{"compound": "Ni3Si", "space_group": "Pm-3m", "system": "interstitial Cl, another low site, Cl next to 6 Ni and 2 Si, host Ni displaced off the lattice sites, 1.24 Å from the nearest ideal Ni site", "method": "r²SCAN", "remark": "not checked against measurements; the small cell strains the interstitial, raising its energy", "energy relative to the most stable r2SCAN site (Cl with 6 Ni neighbors) excluding zero-point energy [eV]": 0.03}
{"compound": "IrSi", "space_group": "Pnma", "system": "interstitial P, another low site, P takes a site of Si and pushes that atom out, P next to 6 Ir and 2 Si, host Si displaced off the lattice sites, 0.06 Å from the nearest ideal Si site", "method": "PBEsol on rescaled r2SCAN geometries", "remark": "not checked against measurements; the lowest interstitial has a host atom off its site, which may take a high barrier to reach", "energy above the r2SCAN ground-state configuration (P coordinated by 6 Ir and 2 Si, host Si displaced from its lattice position, ZPE not included) [eV]": 0.13}